aminated m-HfO<sub>2</sub>(001) with 3.8 bridging NH<sub>2</sub>/nm² and 3.8 bridging OH/nm², reaction HfCl4 → HfCl3* + Cl*, A = 1.06 nm² per cell
functional: ωB97M-V//r²SCAN+rVV10
remark: not checked against measurements; the slab has a lower form
adsorbed-product state energy with respect to the isolated reactants: -1.98 eV